Crystal  Symmetry  System  Theory  Calculated band gap Eg [eV]
YCuPdIn  F-43m  cell parameters taken from YPtPdIn  HSE06  0.00